Computed values

At the r2SCAN level, a neutral Ag vacancy defect (Vac_Ag) in Ag3Ge5As4P2 (space group No. 121) (silver-rich environment) shows a formation energy E_f of 0.84 eV. According to r2SCAN, a neutral Se vacancy defect (Vac_Se) in MgMo3Se4 (space group No. 1) (selenium-rich environment) has a formation energy E_f of 3.06 eV. According to r2SCAN, a neutral O vacancy in Ba2HfZrO6 (space group Fm-3m) (O-rich) has a formation energy E_f of 7.06 eV. According to r2SCAN, a neutral N vacancy defect (Vac_N) in Be9C3N2 (space group No. 71) (nitrogen-rich environment) has a formation energy E_f of 5.16 eV. At the r2SCAN level, a neutral O vacancy in Ag2GaBO4 (space group I-4) (O-rich) shows a formation energy E_f of 2.86 eV. According to r2SCAN, a neutral O vacancy defect (Vac_O) in MgGe(BO3)2 (space group No. 148) (oxygen-rich environment) has a formation energy E_f of 6.00 eV. At the r2SCAN level, a neutral Ni vacancy defect (Vac_Ni) in Ni2Pd4GaSi5 (space group No. 31) (nickel-rich environment) shows a formation energy E_f of 1.93 eV. According to r2SCAN+rVV10, a neutral Cd vacancy defect (Vac_Cd) in BaCd4Al12Se9S12 (space group No. 42) (cadmium-rich environment) has a formation energy E_f of -0.03 eV. At the r2SCAN level, a neutral O vacancy in KNbTeO6 (space group P312) (O-rich) shows a formation energy E_f of 2.18 eV. According to r2SCAN+rVV10, a neutral Te vacancy defect (Vac_Te) in NaBiTeS (space group No. 129) (tellurium-rich environment) has a formation energy E_f of 1.83 eV. According to r2SCAN, a neutral Co vacancy defect (Vac_Co) in Mn5Co6Si (space group No. 71) (cobalt-rich environment) has a formation energy E_f of 2.23 eV. At the r2SCAN+rVV10 level, a neutral O vacancy defect (Vac_O) in Li3BiZn2O6 (space group No. 70) (oxygen-rich environment) shows a formation energy E_f of 2.26 eV. At the r2SCAN level, a neutral S vacancy defect (Vac_S) in CuScS2 (space group No. 12) (sulfur-rich environment) shows a formation energy E_f of 3.76 eV. According to HSE06, a neutral O vacancy defect (Vac_O) in Ti3(AsO4)4 (space group No. 203) (oxygen-rich environment) has a formation energy E_f of 1.66 eV. According to PBEsol, a neutral N vacancy defect (Vac_N) in RbHf2N3 (space group No. 164) (nitrogen-rich environment) has a formation energy E_f of 3.51 eV. According to r2SCAN, a neutral N vacancy defect (Vac_N) in Hf3ZrN2 (space group No. 12) (nitrogen-rich environment) has a formation energy E_f of 4.10 eV.